Simulation summary

MgHg2MnTe4 [P-4m2]
functional: PET-OMat-S (machine-learned potential)
remark: not the ground state
C44: 17.67 GPa
Poisson's ratio from the Hill-averaged bulk and shear moduli: 0.342
aggregate compressional wave velocity VP: 2.969 km s⁻¹
transverse elastic wave velocity in the polycrystal: 1.455 km s⁻¹
Debye temperature from elastic constants: 148.9 K